DFT results

Crystal  Space group  System  Method  Remark  Result
Mg2CdI6  C2/m  -  rev-vdW-DF2  doubtful  hole mass (harmonic mean over directions) 0.959 m_e
Zr2N2Te  #71  -  r²SCAN  -  hole mass (harmonic mean over directions) 0.690 m_e; energy relative to the P63/mmc structure 19.26 meV/atom
Ba2BiSb3Se8  Cm  -  r2SCAN+D3(BJ)  -  hole mass (harmonic mean over directions) 0.596 m_e
CsRb2Ag3As2  #166  biaxial ε_∥ = -1.5%, (0001) plane  TASK  doubtful  hole mass (harmonic mean over directions) 0.858 m_e
Al5GaN5As  #1  biaxial ε_∥ = +1.2%, (001) plane  GGA-PBEsol  -  hole mass (harmonic mean over directions) 0.717 m_e; energy relative to the unstrained cell 2.956 meV/atom; mean in-plane stress, positive in tension 3.200 GPa
C2ClNO  #2  pressurized to 0.5 GPa  rev-vdW-DF2  doubtful  hole mass (harmonic mean over directions) 4.001 m_e
InGa5Al2P2As6  #42  biaxial ε_∥ = -3%, (001) plane  GGA-PBEsol  -  hole mass (harmonic mean over directions) 0.144 m_e; energy relative to the unstrained cell 15.49 meV/atom; mean in-plane stress, positive in tension -3.708 GPa
Ba2CoZnO2S2  #156  biaxial ε_∥ = +2.4%, (0001) plane  GGA-PBEsol  -  hole mass (harmonic mean over directions) 1.448 m_e; largest spin moment on one atom 2.324 μB; energy relative to the unstrained cell 7.519 meV/atom; mean in-plane stress, positive in tension 2.519 GPa